Task: estimate the r²SCAN+rVV10 result for ZnIn4P4S (space group R3m).
Answer: maximum directional lattice thermal conductivity at 300 K from the Boltzmann transport equation with r2SCAN 12.68 W/(m K)

Task: estimate the r2SCAN meta-GGA result for MgZnTeSe (space group R3m).
Answer: maximum directional lattice thermal conductivity at 300 K from the Boltzmann transport equation with r2SCAN 15.22 W/(m K)

Task: estimate the r²SCAN+rVV10 result for MgSb2Te4 (space group R-3m).
Answer: maximum directional lattice thermal conductivity at 300 K from the Boltzmann transport equation with r2SCAN 1.91 W/(m K)

Q: What does r²SCAN+rVV10 give for Ga5SnSb3Te (space group P1)?
A: The maximum directional lattice thermal conductivity at 300 K from the Boltzmann transport equation with r2SCAN is 14.22 W/(m K).

Task: estimate the r²SCAN+rVV10 result for MgCdGe2P4 (space group I-4).
Answer: maximum directional lattice thermal conductivity at 300 K from the Boltzmann transport equation with r2SCAN 13.90 W/(m K)

Q: What does r2SCAN meta-GGA give for InGaSnO5 (space group P2/m)?
A: The maximum directional lattice thermal conductivity at 300 K from the Boltzmann transport equation with r2SCAN is 24.47 W/(m K) and the κL(isotopically pure)/κL(natural) − 1 (r2SCAN, 300 K) is 1.14 %.

Q: What does r²SCAN+rVV10 give for CuAu-ordered Ga2SbAs (space group P-4m2)?
A: The maximum directional lattice thermal conductivity at 300 K from the Boltzmann transport equation with r2SCAN is 28.29 W/(m K).

Task: estimate the r²SCAN+rVV10 result for MgCd2Te3 (space group Cc).
Answer: maximum directional lattice thermal conductivity at 300 K from the Boltzmann transport equation with r2SCAN 3.70 W/(m K)

Q: What does r2SCAN meta-GGA give for In6Ti2O13 (space group R-3)?
A: The maximum directional lattice thermal conductivity at 300 K from the Boltzmann transport equation with r2SCAN is 4.74 W/(m K).

Task: estimate the r2SCAN meta-GGA result for GeSe2 (space group I-42d).
Answer: maximum directional lattice thermal conductivity at 300 K from the Boltzmann transport equation with r2SCAN 4.57 W/(m K)

Task: estimate the r²SCAN+rVV10 result for CdGe2O5 (space group P-1).
Answer: maximum directional lattice thermal conductivity at 300 K from the Boltzmann transport equation with r2SCAN 5.29 W/(m K)

Q: What does r²SCAN+rVV10 give for DySCl (space group P21/c)?
A: The maximum directional lattice thermal conductivity at 300 K from the Boltzmann transport equation with r2SCAN is 3.41 W/(m K).

Q: What does r2SCAN meta-GGA give for Ca4TiN4 (space group P-1)?
A: The maximum directional lattice thermal conductivity at 300 K from the Boltzmann transport equation with r2SCAN is 5.50 W/(m K).

Q: What does r2SCAN meta-GGA give for MgCdTe2 (space group R3m)?
A: The maximum directional lattice thermal conductivity at 300 K from the Boltzmann transport equation with r2SCAN is 6.79 W/(m K).

Task: estimate the r2SCAN meta-GGA result for AgGaTeSe (space group I212121).
Answer: maximum directional lattice thermal conductivity at 300 K from the Boltzmann transport equation with r2SCAN 0.76 W/(m K)

Task: estimate the r2SCAN meta-GGA result for Ba5Ta4O15 (space group P-3m1).
Answer: maximum directional lattice thermal conductivity at 300 K from the Boltzmann transport equation with r2SCAN 3.87 W/(m K)